DFT results

compound; space group; case; functional; result
TiNb7N8; Pmmm; -; DFT-PBE; electronic density of states near the Fermi level (within about 0.4 eV) 0.469 states/eV per atom
Ta2WC3; C2/m; +1% biaxial strain in the (001) plane; r2SCAN+SOC; electronic density of states near the Fermi level (within about 0.4 eV) 0.351 states/eV per atom
CoNi4Si10; Immm; -2% biaxial strain in the (100) plane; DFT-PBEsol; "electronic density of states near the Fermi level (within about 0.4 eV) 0.212 states/eV per atom; strain energy 9.089 meV/atom; avg. in-plane stress (+ = tension) -5.884 GPa"
TiGeSi; P2; -; DFT-PBE; electronic density of states near the Fermi level (within about 0.4 eV) 0.377 states/eV per atom